Rb₂LiCrBr₆(101̄0) slab (space group P3̄m1, No. 164), 6.3-Å-thick slab / HISS / electron affinity (EA) 3.3 eV
Sb6S4Se2Te3, sheet / HISS (remark: doubtful) / electron affinity (EA) 4.2 eV
La₂Ni₂AsP(112̄0) slab (space group P6̄m2, No. 187), 4.1-Å-thick slab / r²SCAN / electron affinity (EA) 3.0 eV
LaBrI2, sheet / r²SCAN / electron affinity (EA) 3.7 eV